DFT results

DD-r2SCANH with spin-orbit coupling gives Hf2SnO6 (P42/mnm) a DD-r2SCANH minimum direct gap minus fundamental gap of 0.00 eV.
DD-r2SCANH with spin-orbit coupling predicts that Ruddlesden-Popper SnBa2O4 (I4/mmm) has a DD-r2SCANH minimum direct gap minus fundamental gap of 0.32 eV.